DFT results

Calculations on B1 beryllium telluride with WC yield a mean density of states in a window of roughly ±0.2 eV centred on E_F of 0.294 states/eV per atom, an average band velocity magnitude at E_F of 6.752 10⁵ m/s and an energy relative to zinc blende of 451.4 meV atom⁻¹.

Calculations on Ru3Ir (R-3m, #166) with PBEsol yield a mean density of states in a window of roughly ±0.2 eV centred on E_F of 0.968 states/eV per atom, an average band velocity magnitude at E_F of 6.302 10⁵ m/s, a direction-averaged Drude plasma frequency of 9.696 eV, an in-plane Drude plasma frequency of 10.02 eV, a Drude plasma frequency for light polarized along c of 9.012 eV and an orientation-averaged ρλ product of 3.978 10⁻¹⁶ Ω m².